PBE+D3(BJ) gives As incorporated on the Se sublattice (site 7 of 7) in trigonal Zr2Pt3S3Se7 [P3m1] (14.3% As-doped) a density of electronic states g(E) within roughly 0.4 eV on either side of the Fermi level of 0.251 states/eV per atom.
DFT (LDA) gives a 2D slab of hexagonal MoSeTe [P6_3mc] (3-layer stack) (remark: doubtful) an EA of 5.59 eV.